First-principles data

SrCaSi (P4_2/mmc) by r2SCAN => hole effective mass (harmonic mean over directions) 0.633 m_e
NbP (I4_1md) by PET-OMAD-S (machine-learned potential) => V/N 15.6 Å³/atom
PdCuSn2 (Fm-3m) by PBEsol => heat of formation -0.11 eV atom⁻¹
Hf3TiRh2 (P4mm), -0.75% biaxial strain in the (001) plane by PET-OMAD-S (machine-learned potential) (remark: without LO-TO splitting) => highest optical phonon frequency at Γ 256 cm^-1
Mg2Zn2STe3 (Cm) by PBEsol => transverse elastic wave velocity in the polycrystal 2.001 km/s, Debye temperature from elastic constants 220.5 K
Zn5S2SeTe2 (Cm), +1% biaxial strain in the (001) plane by GW (G0W0@r²SCAN) => calculated lowest direct band-gap energy E_dir 2.260 eV
RbAlO2 (I-42d) by PBEsol => Debye temperature from elastic constants 379.1 K
Cs2CdS2 (Ibam), +1.6% biaxial strain in the (010) plane by HSE06 => calculated lowest direct band-gap energy E_dir 3.205 eV
GaAlO3 (R3m), at 1.5 GPa by rev-vdW-DF2 (remark: without LO-TO splitting) => highest optical phonon frequency at Γ 751 cm^-1
InAl3PSb3 (R3m) by PET-OMAD-S+D3(BJ) (machine-learned potential) => wavenumber of the lowest-lying optical phonon at the Brillouin zone centre (negative if imaginary) 37.05 cm^-1
Mg2Hg4Se3S3 (P1) by PBEsol => electron effective mass 0.06 m_e
Ga5PAs2Sb2 (Imm2) by r2SCAN (remark: without LO-TO splitting) => highest optical phonon frequency at Γ 351 cm^-1
PbSe (I4/mmm), at 2 GPa by rVV10 (remark: without LO-TO splitting) => highest optical phonon frequency at Γ 150 cm^-1
Fr2K2OI2 (I4/mmm) by r2SCAN => static εr 6.7
HfZrO4 (Pc) by r2SCAN => V/N 11.3 Å³/atom
Cu4Al3GaGe4 (I4mm) by LAK (remark: doubtful: it includes the strain energy of another functional's geometry) => heat of formation 0.11 eV atom⁻¹
BeHf (Cmcm) by HSE06 => calculated E_gap 0.00 eV
SrSe2 (C2/c) by DD-r²SCANH+SOC => calculated lowest direct band-gap energy E_dir 1.707 eV
Ag2Zn2AlGaTe6 (P1) by PET-OMAD-S+D3(BJ) (machine-learned potential) => heat of formation -0.19 eV atom⁻¹
Zr2Ir2BiSb (P-4m2) by optB88-vdW => wavenumber of the lowest-lying optical phonon at the Brillouin zone centre (negative if imaginary) 83.50 cm^-1
Mg2AuRh (Fm-3m), on the lattice of Mg2AuAg by HSE06 => calculated E_gap 0.00 eV
Hf2Pt2GeSn (R3m) by MN15 => calculated lowest direct band-gap energy E_dir 3.055 eV
NbAuAl2 (P4/mmm), +2% biaxial strain in the (100) plane by r2SCAN => wavenumber of the lowest-lying optical phonon at the Brillouin zone centre (negative if imaginary) 66.62 cm^-1
Cu5Ga (Cmmm), +2% biaxial strain in the (001) plane by r2SCAN => V/N 12.1 Å³/atom
Cd3BAsO3 (P6_3/mmc), on the lattice of Ca3BAsO3 by r²SCAN50 => calculated E_gap 1.67 eV
MgSc2Ag (Fm-3m) by r²SCAN+SOC => heat of formation -0.13 eV atom⁻¹
ZrS2Br2 (C2/m), +1% biaxial strain in the (001) plane by rVV10 => E(ε) − E(0) 1.307 meV per atom, half-trace of the in-plane stress tensor (compression negative) 0.777 GPa
BaLa2SnO6 (R3) by r2SCAN (remark: without LO-TO splitting) => highest optical phonon frequency at Γ 568 cm^-1
BaZn2Ge2 (I4/mmm) by PBEsol => heat of formation -0.43 eV atom⁻¹
SnAgSb (P4/nmm) by r²SCAN+rVV10 (remark: doubtful: it includes the strain energy of another functional's geometry) => heat of formation 0.13 eV atom⁻¹
HfO2 (Pca21), -1% uniaxial strain along [010] by PET-MAD-S 1.6 (machine-learned potential) => E(ε) − E(0) 1.180 meV per atom, uniaxial stress (tension positive) -3.390 GPa
Bi2Se3 (P21/m), -3% biaxial strain in the (100) plane by PBEsol (remark: doubtful) => static εr 45.9; vs experiment: unstrained Bi2Se3 (Sb2Te3 type): static permittivity = 100 (single crystal, in the basal plane, 298 K, from two-oscillator fit, far-infrared reflectivity)